{"formula": "Sn₂TaS₂", "sg": "P6₃/mmc", "xc": "r2SCAN+rVV10", "VLT (10 nm film) [%]": 27}
{"formula": "TlLaO", "sg": "P4/nmm", "xc": "DFT (r2SCAN)", "VLT (10 nm film) [%]": 25}
{"formula": "BaAg6As2", "sg": "P4/mmm", "xc": "DFT (r2SCAN)", "VLT (10 nm film) [%]": 37}
{"formula": "CaCuAu", "sg": "P-6m2", "xc": "DFT (r2SCAN)", "VLT (10 nm film) [%]": 42}
{"formula": "SrPdAgZn", "sg": "R3m", "xc": "DFT (r2SCAN)", "VLT (10 nm film) [%]": 51}
{"formula": "BaLaN₄", "sg": "C2", "xc": "DFT (r2SCAN)", "VLT (10 nm film) [%]": 73}
{"formula": "Ca2BN2", "sg": "I4/mmm", "xc": "DFT (r2SCAN)", "VLT (10 nm film) [%]": 69}
{"formula": "Sr₂RhSi₃", "sg": "Fmmm", "xc": "DFT (r2SCAN)", "VLT (10 nm film) [%]": 46}
{"formula": "GaSnO₂", "sg": "R-3m", "xc": "DFT (r2SCAN)", "VLT (10 nm film) [%]": 63}
{"formula": "AgI₂Br₄", "sg": "P1", "xc": "r2SCAN+rVV10", "VLT (10 nm film) [%]": 73}
{"formula": "zinc monoantimonide", "sg": "Imm2", "xc": "r2SCAN+rVV10", "VLT (10 nm film) [%]": 40}
{"formula": "Li2As", "sg": "P-62c", "xc": "DFT (r2SCAN)", "VLT (10 nm film) [%]": 65}
{"formula": "CaLaSb₄", "sg": "Cmmm", "xc": "r2SCAN+rVV10", "VLT (10 nm film) [%]": 34}
{"formula": "SrRh", "sg": "P6₃/mmc", "xc": "DFT (r2SCAN)", "VLT (10 nm film) [%]": 38}
{"formula": "KPdBrF₂", "sg": "Cmcm", "xc": "DFT (r2SCAN)", "VLT (10 nm film) [%]": 74}
{"formula": "Sr₃Ni₂Ge₄", "sg": "C2/m", "xc": "DFT (r2SCAN)", "VLT (10 nm film) [%]": 42}
{"formula": "AuHfN", "sg": "I4/mmm", "xc": "DFT (r2SCAN)", "VLT (10 nm film) [%]": 45}
{"formula": "Sr₂IrBiN", "sg": "P4/mmm", "xc": "r2SCAN+rVV10", "VLT (10 nm film) [%]": 46}
{"formula": "Ca₂CuGe₆", "sg": "Amm2", "xc": "DFT (r2SCAN)", "VLT (10 nm film) [%]": 24}
{"formula": "BaNi₂N₄", "sg": "Cmmm", "xc": "DFT (r2SCAN)", "VLT (10 nm film) [%]": 46}
{"formula": "Ba2RhN2", "sg": "I4/mmm", "xc": "DFT (r2SCAN)", "VLT (10 nm film) [%]": 50}
{"formula": "BaPt2Ge", "sg": "Pmmn", "xc": "DFT (r2SCAN)", "VLT (10 nm film) [%]": 33}
{"formula": "RbZr₂Se₆", "sg": "Immm", "xc": "r2SCAN+rVV10", "VLT (10 nm film) [%]": 55}
{"formula": "Ba2Pt5Ga4", "sg": "Fmmm", "xc": "DFT (r2SCAN)", "VLT (10 nm film) [%]": 38}